We ran r²SCAN with HSE06 band edges on Cl on O's site in InNbO4 in P2/c (site 4g at 0.24 0.12 0.6, in the growth that favours it most) and found that its formation energy at the VBM for charge state +1 is -1.64 eV.
We ran r²SCAN with HSE06 band edges on tin replacing bismuth (SnBi) in Ag3BiO3 in I41 (site 8b at 0.1 0.78 0.63, in equilibrium with the phases into which the crystal would decompose) and found that its formation energy at the VBM for charge state +1 is 0.57 eV.
We ran r²SCAN with HSE06 band edges on nitrogen replacing oxygen (NO) in La3O3Sb in C2/m (site 4i at 0.34 0 0.99, in the growth that favours it most) and found that its formation energy at the VBM for charge state 0 is 0.03 eV and its formation energy at the VBM for charge state -1 is 0.04 eV.
When Al on Si's site in bridgmanite (MgSiO3) in Pnma (in the growth that favours it most) is calculated with r²SCAN with HSE06 band edges (remark: further charges may be stable), the formation energy at the VBM for charge state 0 is 1.03 eV.
We ran r²SCAN with HSE06 band edges on chlorine replacing oxygen (ClO) in monoclinic Ag2CO3 (site 2e at 0.97 0.25 0.96, in equilibrium with the phases into which the crystal would decompose) (remark: further charges may be stable) and found that its formation energy at the VBM for charge state +1 is 1.34 eV.
We ran r²SCAN with HSE06 band edges on sulfur replacing nitrogen (SN) in GaNOZn in Pca21 (in equilibrium with the phases into which the crystal would decompose) and found that its formation energy at the VBM for charge state +1 is -0.52 eV.
When a lead-on-niobium antisite (PbNb) in ClNbO8Pb2Se2 in P21 (in the growth that favours it most) is calculated with r²SCAN with HSE06 band edges (remark: further charges may be stable), the formation energy at the VBM for charge state 0 is 3.15 eV and the formation energy at the VBM for charge state -1 is 4.21 eV.
We ran r²SCAN with HSE06 band edges on a nitrogen-on-oxygen antisite (NO) in N2O3Zr3 in Cm (site 2a at 0.55 0 0.01, in the growth that favours it most) (remark: further charges may be stable) and found that its formation energy at the VBM for charge state 0 is 1.98 eV.
When V on Sn's site in inverse spinel Mg2SnO4 in Imma (in the growth that favours it most) is calculated with r²SCAN with HSE06 band edges, the formation energy at the VBM for charge state 0 is 0.24 eV.
When cobalt replacing aluminum (CoAl) in Al2O3 in Pna21 (site 4a at 0.18 0.66 0.01, in the growth that favours it most) is calculated with r²SCAN with HSE06 band edges, the formation energy at the VBM for charge state +1 is -1.22 eV and the formation energy at the VBM for charge state 0 is 0.27 eV.
When chlorine replacing oxygen (ClO) in Lu6O12W in R-3 (site 18f at 0.03 0.18 0.89, in the growth that favours it most) is calculated with r²SCAN with HSE06 band edges (remark: further charges may be stable), the formation energy at the VBM for charge state +1 is -1.25 eV.
When interstitial O in InVO4 in Cmcm (in the growth that favours it most) is calculated with r²SCAN with HSE06 band edges, the formation energy at the VBM for charge state +2 is 0.89 eV.
When Zr on La's site in ZrCuSiAs-type LaZnAsO in P4/nmm (in the growth that favours it most) is calculated with r²SCAN with HSE06 band edges (remark: further charges may be stable), the formation energy at the VBM for charge state +1 is -0.19 eV.
When interstitial hafnium (Hf(i)) in BaHfN2 in P4/nmm (in the growth that favours it most) is calculated with r²SCAN with HSE06 band edges (remark: further charges may be stable), the formation energy at the VBM for charge state +3 is -1.57 eV and the formation energy at the VBM for charge state +2 is 0.66 eV.
When Eu on Ca's site in Sr2CaO3 in P-3m1 (in the growth that favours it most) is calculated with r²SCAN with HSE06 band edges, the formation energy at the VBM for charge state 0 is 0.08 eV.
We ran r²SCAN with HSE06 band edges on a barium-on-indium antisite (BaIn) in brownmillerite Ba2In2O5 (site 4b at 0.25 0.56 0.03, in the growth that favours it most) (remark: further charges may be stable) and found that its formation energy at the VBM for charge state 0 is 1.51 eV and its formation energy at the VBM for charge state -1 is 2.43 eV.
We ran r²SCAN+rVV10 with HSE06 band edges on the tellurium vacancy (VTe) in Se2Te in R-3m (in the growth that favours it most) (remark: further charges may be stable) and found that its formation energy at the VBM for charge state +4 is 0.57 eV.
When germanium replacing antimony (GeSb) in CsF6Sb in R-3 (in the growth that favours it most) is calculated with r²SCAN with HSE06 band edges (remark: further charges may be stable), the formation energy at the VBM for charge state 0 is 0.29 eV.
When Mn on Pd's site in PdSe2O5 in C2/c (in equilibrium with the phases into which the crystal would decompose) is calculated with r²SCAN+rVV10 with HSE06 band edges, the formation energy at the VBM for charge state +1 is 0.11 eV and the formation energy at the VBM for charge state 0 is 1.42 eV.
When niobium replacing tungsten (NbW) in BO9Tb3W in P63 (in the growth that favours it most) is calculated with r²SCAN with HSE06 band edges (remark: further charges may be stable), the formation energy at the VBM for charge state 0 is 1.89 eV and the formation energy at the VBM for charge state -1 is 2.96 eV.
We ran r²SCAN+rVV10 with HSE06 band edges on selenium replacing chlorine (SeCl) in CdC4N2H4Cl2 in C2/m (in equilibrium with the phases into which the crystal would decompose) and found that its formation energy at the VBM for charge state +2 is 0.74 eV and its formation energy at the VBM for charge state +1 is 0.45 eV.
When interstitial zinc (Zn(i)) in BaO7P2Zn in P-1 (in the growth that favours it most) is calculated with r²SCAN with HSE06 band edges (remark: further charges may be stable), the formation energy at the VBM for charge state +1 is -0.08 eV.
When tin replacing antimony (SnSb) in AuO3Sb in C2/m (in equilibrium with the phases into which the crystal would decompose) is calculated with r²SCAN with HSE06 band edges (remark: further charges may be stable; The perfect crystal gains by a distortion that a defect or a carrier set off in another calculation, so it is probably unstable at 0 K, and these numbers are for the undistorted form), the formation energy at the VBM for charge state -1 is 0.63 eV.
We ran r²SCAN with HSE06 band edges on interstitial antimony (Sb(i)) in Ga2PSb in I-42d (in the growth that favours it most) (remark: further charges may be stable) and found that its formation energy at the VBM for charge state +1 is 3.01 eV, its formation energy at the VBM for charge state 0 is 3.73 eV and its formation energy at the VBM for charge state -1 is 4.33 eV.
We ran r²SCAN with HSE06 band edges on nickel replacing strontium (NiSr) in Ba5O6Sr in C2/m (in the growth that favours it most) and found that its formation energy at the VBM for charge state +2 is 0.20 eV and its formation energy at the VBM for charge state +1 is 0.53 eV.
We ran r²SCAN with HSE06 band edges on a niobium-on-lithium antisite (NbLi) in ilmenite-type LiNbO3 (in the growth that favours it most) (remark: further charges may be stable) and found that its formation energy at the VBM for charge state -2 is 11.70 eV, its formation energy at the VBM for charge state -3 is 16.55 eV and its formation energy at the VBM for charge state -4 is 21.58 eV.
We ran r²SCAN+rVV10 with HSE06 band edges on the molybdenum vacancy (VMo) in MoO6TeZn in P21212 (in the growth that favours it most) and found that its formation energy at the VBM for charge state +2 is 2.65 eV, its formation energy at the VBM for charge state +1 is 3.95 eV, its formation energy at the VBM for charge state 0 is 5.43 eV, its formation energy at the VBM for charge state -1 is 7.11 eV and its formation energy at the VBM for charge state -2 is 8.56 eV.
When antimony replacing germanium (SbGe) in scheelite GeO4Zr (in the growth that favours it most) is calculated with r²SCAN with HSE06 band edges (remark: further charges may be stable), the formation energy at the VBM for charge state +1 is -2.21 eV, the formation energy at the VBM for charge state 0 is 2.04 eV and the formation energy at the VBM for charge state -1 is 6.12 eV.
We ran r²SCAN with HSE06 band edges on La on Ba's site in BaW2TeO9 in P21 (in the growth that favours it most) (remark: further charges may be stable) and found that its formation energy at the VBM for charge state +1 is -1.96 eV and its formation energy at the VBM for charge state 0 is 1.73 eV.
We ran r²SCAN with HSE06 band edges on La on Ba's site in Ba4PtTi2O10 in Cmce (site 8f at 0 0.03 0.36, in the growth that favours it most) and found that its formation energy at the VBM for charge state +1 is -1.06 eV, its formation energy at the VBM for charge state 0 is 1.73 eV and its formation energy at the VBM for charge state -1 is 4.23 eV.
When interstitial Se in Cd4SeS3 in R3m (in the growth that favours it most) is calculated with r²SCAN+rVV10 with HSE06 band edges, the formation energy at the VBM for charge state +1 is 1.38 eV.
When interstitial oxygen (O(i)) in Lu2O7Si2 in C2/m (in the growth that favours it most) is calculated with r²SCAN with HSE06 band edges (remark: further charges may be stable), the formation energy at the VBM for charge state +2 is 1.04 eV.